First-principles data

Si* on Ir(111); rev-vdW-DF2 (remark: this method missed its lab check); formation energy with SiH₄(g) and H₂(g) as reference states -1.61 eV